DFT results

HfZr2V2MnGe3 [Pmmn] by r²SCAN => mass density 7.98 g cm⁻³, E_compound − E_competing phases 16 meV/atom, E_coh per atom 5.37 eV atom⁻¹, D(EF) 0.37 per eV per atom
TlSnF3 [R3c] by r²SCAN => mass density 6.15 g cm⁻³, E_compound − E_competing phases 27 meV/atom, E_coh per atom 3.81 eV atom⁻¹